First-principles data

| crystal | space group | theory | result |
|---|---|---|---|
| PaIBr₂ | Imm2, No. 44 | r2SCAN+rVV10 | electron effective mass along the a axis 0.67 mₑ; me*[001] 3.5 mₑ; electron effective mass along b 30 mₑ |
| CsSrVO₄ | P2₁/m, No. 11 | DFT (r2SCAN) | energy offset between the first and second valence bands 0.00 eV |
| Ti2NbNi2Zn2 | R-3m | DFT (r2SCAN) | real relative permittivity (n² − k²) at 633 nm 2.8; imaginary permittivity ε″ at 633 nm 20 |
| Mg₂Co₅P₃ | Cmc2₁, No. 36 | DFT (r2SCAN) | DOS at the Fermi level 0.29 per eV per atom |